Formula  Theory  Remark  Activation energy Ea (reference: reactants adsorbed separately) [eV]
conversion of adsorbed Ir(CH2CHCH2)(CO)3 and adsorbed oxygen into adsorbed Ir(CO)3 and adsorbed CH2CH(CH2)O on Ir(111)  RPBE//rev-vdW-DF2  a bond is so stretched that an adsorbate may be little more than its pieces; a ligand is bound by another atom than usual; the saddle is only one stage's, and another may be higher; the barrier may be far too high, as the path may not begin at the reactant's lowest pose; DFT didn't follow the whole path  2.79
conversion of adsorbed MoCl2 and adsorbed hydrogen into adsorbed MoCl and adsorbed HCl on Mo(110)  rev-vdW-DF2  this method missed its lab check; probably too high; only an estimate, as no saddle converged  3.10
adsorbed NbF2 + adsorbed H → adsorbed NbF + adsorbed HF on Si-terminated NbSi2(10-12)  r2SCAN+rVV10//rev-vdW-DF2  the same calculation in rev-vdW-DF2 missed its lab check; the surface itself rearranges; the saddle is only one stage's, and another may be higher; DFT didn't follow the whole path; the saddle is mainly another motion than the bond's breaking  1.61
conversion of adsorbed CH2NCH2 and adsorbed oxygen into adsorbed CH2NCH and adsorbed OH on Cu(111)  rev-vdW-DF2  this method missed its lab check  0.98